Simulation summary

ZrSi2O6 in C222, +1% uniaxial strain along [100] by PET-OMAD-S (machine-learned potential) -> energy difference ΔE with respect to the unstrained lattice 0.503 meV atom⁻¹, uniaxial stress σ (positive in tension) 0.768 GPa
BaAg2O2 in I41/amd, +1% (110) biaxial strain, out-of-plane dimension fixed by PW91 -> energy difference ΔE with respect to the unstrained lattice 2.003 meV atom⁻¹, avg. in-plane stress (+ = tension) 1.609 GPa
Co3Pd2Ni2 in R3m, +1.6% biaxial strain in the (0001) plane by EAM (force field) -> energy difference ΔE with respect to the unstrained lattice 5.474 meV atom⁻¹, avg. in-plane stress (+ = tension) 4.256 GPa
wurtzite MgO in P63mc, +3% biaxial strain in the (11-20) plane, other dimensions held by SCAN -> energy difference ΔE with respect to the unstrained lattice 16.25 meV atom⁻¹, avg. in-plane stress (+ = tension) 7.512 GPa
In5Sn in R32, +2% biaxial strain in the (0001) plane by PBEsol (remark: doubtful) -> energy difference ΔE with respect to the unstrained lattice 2.365 meV atom⁻¹
Hf4AgZnAl6 in C2/m, sheared by +1.5% between the [010] and [100] axes by MACE-MPA-0 (machine-learned potential) -> energy difference ΔE with respect to the unstrained lattice 1.015 meV atom⁻¹, tangential stress 1.245 GPa
MgZnGe2O6 in R3, +2% (0001) biaxial strain, out-of-plane dimension fixed by MACE-MPA-0 (machine-learned potential) -> energy difference ΔE with respect to the unstrained lattice 11.07 meV atom⁻¹, avg. in-plane stress (+ = tension) 8.318 GPa
Sc4InN5 in Immm, +3% biaxial strain in the (001) plane, other dimensions held by r2SCAN -> energy difference ΔE with respect to the unstrained lattice 30.66 meV atom⁻¹, avg. in-plane stress (+ = tension) 13.54 GPa
In3Al3P2As4 in Cm, +1.6% biaxial strain in the (010) plane by PET-OMat-S (machine-learned potential) -> energy difference ΔE with respect to the unstrained lattice 4.906 meV atom⁻¹, avg. in-plane stress (+ = tension) 1.919 GPa
ordered AlAs0.5P0.5 in P-4m2, [001] axis strained uniaxially by -3% by GFN1-xTB (tight binding) -> energy difference ΔE with respect to the unstrained lattice 3.477 meV atom⁻¹, uniaxial stress σ (positive in tension) -1.639 GPa
HgZnS2 in P3m1, -2% biaxial strain in the (0001) plane by PET-OMat-S (machine-learned potential) -> energy difference ΔE with respect to the unstrained lattice 5.730 meV atom⁻¹, avg. in-plane stress (+ = tension) -2.001 GPa
perovskite SrTaNO2 in I4/mcm, +1.5% biaxial strain in the (100) plane by PET-OMat-S (machine-learned potential) -> energy difference ΔE with respect to the unstrained lattice 7.227 meV atom⁻¹, avg. in-plane stress (+ = tension) 5.619 GPa
LaAgOS in P3m1, [1-100] axis strained uniaxially by +2.4% by PBE -> energy difference ΔE with respect to the unstrained lattice 1.336 meV atom⁻¹, uniaxial stress σ (positive in tension) 0.793 GPa
MoP in P-6m2, +1.2% uniaxial strain along [11-20] by PET-OMat-S (machine-learned potential) -> energy difference ΔE with respect to the unstrained lattice 1.665 meV atom⁻¹, uniaxial stress σ (positive in tension) 3.059 GPa
Ti2CN in Cmmm, sheared by +1.5% between the [100] and [010] axes by MACE-MPA-0 (machine-learned potential) -> energy difference ΔE with respect to the unstrained lattice 1.481 meV atom⁻¹, tangential stress 3.219 GPa
α-quartz SiO2 in P3221, -1% biaxial strain parallel to (0001) by LAK -> energy difference ΔE with respect to the unstrained lattice 1.317 meV atom⁻¹, avg. in-plane stress (+ = tension) -1.052 GPa
ordered AlAs0.5Sb0.5 in R3m, [11-20] axis strained uniaxially by +2% by PET-MAD-S 1.6 (machine-learned potential) -> energy difference ΔE with respect to the unstrained lattice 2.511 meV atom⁻¹, uniaxial stress σ (positive in tension) 1.572 GPa
YScN2 in C2/m, +3% (001) biaxial strain, out-of-plane dimension fixed by PBEsol -> energy difference ΔE with respect to the unstrained lattice 29.83 meV atom⁻¹, avg. in-plane stress (+ = tension) 11.78 GPa
GeHf5N8 in I-4, -1% biaxial strain parallel to (001) by PBE -> energy difference ΔE with respect to the unstrained lattice 2.201 meV atom⁻¹, avg. in-plane stress (+ = tension) -2.355 GPa
CuGaS2 in R-3m, -1.5% biaxial strain parallel to (0001) by SevenNet-l3i5 (machine-learned potential) -> energy difference ΔE with respect to the unstrained lattice 3.453 meV atom⁻¹, avg. in-plane stress (+ = tension) -2.349 GPa
PbCd5Se6 in P3m1, +2.4% (0001) biaxial strain, out-of-plane dimension fixed by PET-OMAD-S (machine-learned potential) -> energy difference ΔE with respect to the unstrained lattice 10.28 meV atom⁻¹, avg. in-plane stress (+ = tension) 2.209 GPa
ordered SnS0.5Se0.5 in P4/mmm, [100] axis strained uniaxially by +1.6% by WC -> energy difference ΔE with respect to the unstrained lattice 1.186 meV atom⁻¹, uniaxial stress σ (positive in tension) 0.740 GPa
TiVO3 in R-3, -1% biaxial strain in the (0001) plane by SevenNet-0 (machine-learned potential) (remark: not the ground state) -> energy difference ΔE with respect to the unstrained lattice 1.411 meV atom⁻¹, avg. in-plane stress (+ = tension) -2.030 GPa
GaAlNP in Pmm2, +1% biaxial strain parallel to (001) by PBEsol -> energy difference ΔE with respect to the unstrained lattice 1.513 meV atom⁻¹, avg. in-plane stress (+ = tension) 1.670 GPa
GdYTe2 in P-6m2, +1.2% biaxial strain parallel to (11-20) by SevenNet-l3i5 (machine-learned potential) -> energy difference ΔE with respect to the unstrained lattice 2.554 meV atom⁻¹, avg. in-plane stress (+ = tension) 1.144 GPa
In2VPO8 in Amm2, +3.6% biaxial strain in the (001) plane, other dimensions held by rev-vdW-DF2 -> energy difference ΔE with respect to the unstrained lattice 22.87 meV atom⁻¹, avg. in-plane stress (+ = tension) 7.064 GPa
orthorhombic ZnSb in Pbca, [100] axis strained uniaxially by +2% by MACE-MPA-0+D3(BJ) (machine-learned potential) -> energy difference ΔE with respect to the unstrained lattice 1.594 meV atom⁻¹, uniaxial stress σ (positive in tension) 1.052 GPa
AlTaN2O in C2/m, +2.4% biaxial strain parallel to (001) by SevenNet-l3i5 (machine-learned potential) -> energy difference ΔE with respect to the unstrained lattice 16.79 meV atom⁻¹, avg. in-plane stress (+ = tension) 9.004 GPa
NaLiS2 in P63/mmc, -3% biaxial strain in the (0001) plane by PET-OMAD-S (machine-learned potential) -> energy difference ΔE with respect to the unstrained lattice 8.275 meV atom⁻¹, avg. in-plane stress (+ = tension) -2.419 GPa
ordered Ge0.25Si0.75 in P3m1, +1% biaxial strain parallel to (10-10) by Tersoff (force field) -> energy difference ΔE with respect to the unstrained lattice 2.410 meV atom⁻¹, avg. in-plane stress (+ = tension) 1.843 GPa
TaN in P-62m, +3% biaxial strain in the (0001) plane by PET-OMAD-S (machine-learned potential) -> energy difference ΔE with respect to the unstrained lattice 37.59 meV atom⁻¹, avg. in-plane stress (+ = tension) 17.14 GPa
ZrMo3C2N2 in P-3m1, +3% biaxial strain in the (11-20) plane, other dimensions held by PET-OMAD-S (machine-learned potential) -> energy difference ΔE with respect to the unstrained lattice 41.42 meV atom⁻¹, avg. in-plane stress (+ = tension) 19.19 GPa